Simulation summary

## Mg2CdI6 (C2/m, no. 12)
HSE06+D3 results
electron effective mass: 0.73 mₑ

## C2H2N2S (Pnma, no. 62)
HSE06+D3(BJ) results
calculated Eg: 3.16 eV

## Na2Nb2Se3O (P3m1, no. 156)
GGA-PBEsol results
remark: without LO-TO splitting
highest-frequency Γ mode without LO–TO splitting: 475 1/cm

## Cs2Cd2AsBi (P4mm, no. 99)
HSE12 results
remark: doubtful
calculated Eg: 0.52 eV

## Mo2N (P-31m, no. 162)
DFT-LDA results
remark: doubtful: it includes the strain energy of another functional's geometry
ΔEf: -0.57 eV atom⁻¹
expt.: Mo2N (phase not stated): formation enthalpy = -19.5 kcal/mol (298.15 K, combustion calorimetry)

## In2CuMnS4 (Fmm2, no. 42)
r²SCAN results
magnetization M: 0.54 μB per atom

## Chevrel-phase Mo3Te4, -0.8% equibiaxial strain in (11-20)
GGA-PBEsol results
elastic strain energy: 0.535 meV atom⁻¹
direction-averaged in-plane stress σip (positive for tension): -0.506 GPa

## CaCu4As2 (R-3m), +2.4% shear strain between [11-20] and [1-100]
r²SCAN results
mean density of states in a window of roughly ±0.2 eV centred on EF: 0.184 states/eV per atom
elastic strain energy: 1.448 meV atom⁻¹
shearing stress (τ): 1.217 GPa

## paraelectric LiNbO3 (R-3c)
SevenNet-l3i5 (machine-learned potential) results
C44: 87.34 GPa
ν_VRH: 0.263
longitudinal sound velocity vl (polycrystalline): 7.522 km s⁻¹
S-wave velocity of the polycrystalline material: 4.268 km s⁻¹
Debye temperature from elastic constants: 632.5 K
expt.: LiNbO3 (R3c): Poisson's ratio = 0.25, longitudinal speed of sound = 6570 m/s, or 6.57 km/s, transverse speed of sound = 3600 m/s (single crystal, quasi-shear wave, about 5 deg from Z axis in Y-Z plane), Debye temperature = 560 K (calorimetric, approximate; same value from elastic constants)

## Ca6In2O (Fm-3m, no. 225), +2% equibiaxial strain in (110)
r²SCAN+D3(BJ)-ATM results
mean density of states in a window of roughly ±0.2 eV centred on EF: 0.988 states/eV per atom
elastic strain energy: 5.342 meV atom⁻¹
direction-averaged in-plane stress σip (positive for tension): 1.585 GPa

## MnTe2 (R-3m, no. 166), -2.4% equibiaxial strain in (0001)
DFT-LDA results
mean density of states in a window of roughly ±0.2 eV centred on EF: 0.724 states/eV per atom
spin polarization around the Fermi energy: -24.05 %
highest spin magnetic moment among all atomic sites: 2.708 μB
expt.: unstrained MnTe2 (pyrite, Pa-3): ordered moment = 5 μB (for Mn)

## Tl2SnF2Cl4 (C2/m, no. 12), +1% equibiaxial strain in (001)
HSE06+BSE results
binding energy Eb of the lowest-energy direct exciton: 0.974 eV
energy of the first bright exciton: 3.684 eV
RI at 589 nm (incl. excitons): 2.123

## Fe2Co2Al3Si (P4mm, no. 99)
PET-OMat-S (machine-learned potential) results
ΔEf: -0.51 eV atom⁻¹

## MgHg2STe2 (Cm, no. 8), P = 1.5 GPa
HSE results
atomic volume: 30.2 Å³/atom

## Mg4Se2I3Br (Cm)
rVV10 results
calculated direct gap Eg,dir: 2.382 eV

## Cr4BC (I422, no. 97)
GGA-PBEsol results
mean density of states in a window of roughly ±0.2 eV centred on EF: 0.845 states/eV per atom

## Cu2GaFeO4 (P-6m2, no. 187), [1-100]–[0001] shear strain: +0.75%
PBEsol+DMFT results
largest screened d-shell local moment in the paramagnetic phase: 4.732 μB
maximum instantaneous local moment of a d shell: 4.757 μB

## Zr3VSe8 (R-3m, no. 166)
PET-OMat-S (machine-learned potential) results
remark: doubtful: it includes the strain energy of another functional's geometry
ΔEf: -1.13 eV atom⁻¹

## LiFeF6 (R-3, no. 148)
RS-DDH results
calculated Eg: 5.44 eV

## CsKZnPb (Ama2, no. 40)
DFT-LDA results
calculated direct gap Eg,dir: 0.482 eV

## MoClI3 (P63mc)
rev-vdW-DF2 results
highest spin magnetic moment among all atomic sites: 1.479 μB

## ordered In0.25Ga0.75As0.75Sb0.25 (P3m1, no. 156)
BEEF-vdW results
lowest zone-center optical phonon frequency (negative if imaginary): 27.24 1/cm

## Pt3Ni3GeSi2 (I-4m2, no. 119), P = 6 GPa
r²SCAN results
length of lattice vector a: 3.761 Å
c: 17.73 Å
crystal density: 11.78 g/cm3
mean distance to the closest neighbouring atom: 2.360 Å
shortest Ni nearest-neighbour distance: 2.331 Å
d_max from Ni to its first coordination shell: 2.824 Å

## Mg6Ni2Ag (P-3m1, no. 164)
MACE-MPA-0 (machine-learned potential) results
C44: 14.27 GPa
ν_VRH: 0.356
longitudinal sound velocity vl (polycrystalline): 4.663 km s⁻¹
S-wave velocity of the polycrystalline material: 2.207 km s⁻¹
Debye temperature from elastic constants: 283.9 K

## V3Ru4Zn (R-3m)
GGA-PBEsol results
C33: 423.0 GPa
C44: 114.1 GPa
ν_VRH: 0.310
longitudinal sound velocity vl (polycrystalline): 6.517 km s⁻¹
S-wave velocity of the polycrystalline material: 3.422 km s⁻¹
Debye temperature from elastic constants: 483.7 K

## HfPd (P4/nmm, no. 129), -3% equibiaxial strain in (110)
r²SCAN results
atomic volume: 17.5 Å³/atom

## NaCd4Bi3 (P4/mmm, no. 123)
MACE-MPA-0 (machine-learned potential) results
atomic volume: 31.6 Å³/atom

## Mg3Cu4Sn (I4/mmm, no. 139)
PET-OMat-S (machine-learned potential) results
atomic volume: 15.9 Å³/atom

## KTlZn2Bi2 (P-3m1)
r²SCAN-L results
ΔEf: -0.16 eV atom⁻¹

## Ag2ZnSiSSe3 (Cm, no. 8)
evGW0@r²SCAN results
calculated Eg: 1.92 eV

## C14H4S12 (P21, no. 4)
rVV10 results
harmonic average of the effective mass of holes over crystal directions: 1.109 mₑ

## W2O5 (C2/c, no. 15), (001) biaxial strain, ε∥ = -3%, ε⊥ = 0
AM05 results
mean density of states in a window of roughly ±0.4 eV centred on EF: 0.307 states/eV per atom
elastic strain energy: 28.57 meV atom⁻¹
direction-averaged in-plane stress σip (positive for tension): -13.46 GPa